Simulation summary

Compound  Space group  System  Theory  Remark  Result
O vacancy near the interface of a-Al2O3 on In2O3(001) in the bixbyite (Ia-3) structure  -  3-coordinated site (all Al) in amorphous Al2O3, 4.0 Å away from interface 1  HSE06  one site in one model; one charge is only metastable; includes a wider rearrangement of the stack; not converged with the cell's size; a lower structure may be missing; this method missed its lab check; includes rebonding  mass-weighted displacement ΔQ between the charge states (+2/0) 19.5 amu^½ Å
monoclinic ZrO2  P21/c  Ge on Zr's site next to Ge on Zr's site, in its lowest form at each charge  HSE06  not checked against measurements  relaxation volume (charge +1, Fermi level at the valence band top) -5.2 Å³; relaxation volume (charge +1, Fermi level at the conduction band bottom) -5.8 Å³